[r²SCAN] Mg2O in P21/m: E_f = -1.93 eV atom⁻¹
[r2SCAN+rVV10] CrSn3P4 in P2/c: E_f = -0.03 eV atom⁻¹
[r²SCAN] W2Mo2Fe3 in P6/mmm: E_f = 0.13 eV atom⁻¹
[r²SCAN] Cu12Fe17OsO40 in C2/m: E_f = -1.30 eV atom⁻¹
[r2SCAN+D4] CdGaBiSe in P63mc: E_f = -0.35 eV atom⁻¹
[r2SCAN+rVV10] Bi2PdHfSe6 in P-1: E_f = -0.70 eV atom⁻¹
[r²SCAN] InRhTiO5 in P21/c: E_f = -2.08 eV atom⁻¹
[r²SCAN] Rb4NaGeO3(NH)(NH2) in P-1: E_f = -1.05 eV atom⁻¹
[r²SCAN] Ag2PdAl in P2/m: E_f = -0.40 eV atom⁻¹
[r²SCAN] La3InO6 in Ia-3: E_f = -3.15 eV atom⁻¹
[r2SCAN+rVV10] CoGa2Se3 in P-3m1: E_f = -0.51 eV atom⁻¹
[r²SCAN] Y3SiN4F in P63mc: E_f = -2.12 eV atom⁻¹
[r²SCAN] CeTiGe2 in Cmcm: E_f = -0.64 eV atom⁻¹
[r2SCAN+U] Zn2CoO4 in I-42d: E_f = -1.25 eV atom⁻¹
[r2SCAN+rVV10] Lu2HgSiO6 in P-1: E_f = -3.03 eV atom⁻¹
[r²SCAN] Ca2CuIn in P21/m: E_f = -0.34 eV atom⁻¹
[r²SCAN] Cu2Ni2Fe5O12 in C2/m: E_f = -1.38 eV atom⁻¹
[r2SCAN+rVV10] K2TiO2Te in Cmcm: E_f = -2.21 eV atom⁻¹
[r²SCAN] La3Sn in Pm-3m: E_f = -0.56 eV atom⁻¹
[r2SCAN+rVV10] In10SnS14 in Pm: E_f = -0.72 eV atom⁻¹
[r²SCAN] HfTa3Mn3Fe4Zn in P3m1: E_f = -0.08 eV atom⁻¹
[HSE06] Mg3Al3N5 in R3m: E_f = -1.06 eV atom⁻¹
[r2SCAN+U] CoRuO3 in Pmn21: E_f = -1.23 eV atom⁻¹
[r²SCAN] K5AgS2 in I4/mcm: E_f = -0.83 eV atom⁻¹
[r²SCAN] Na2TcPb in F-43m, spin-restricted: E_f = 0.59 eV atom⁻¹
[r²SCAN] CuSiS in P-3m1, spin-restricted: E_f = -0.24 eV atom⁻¹
[SCAN] Na3MoN3 in Pc: E_f = -0.52 eV atom⁻¹
[r2SCAN+rVV10] HgThMoSe6 in P1: E_f = -0.97 eV atom⁻¹
[r²SCAN] Cu2GeMoO6 in P21/m: E_f = -1.45 eV atom⁻¹
[r2SCAN+rVV10] Ru3Se5F2 in Pca21: E_f = -0.77 eV atom⁻¹
[r2SCAN+U] Zn3FeO4 in C222: E_f = -1.32 eV atom⁻¹
[r²SCAN] HfFe2Pt5 in P4/mmm: E_f = -0.73 eV atom⁻¹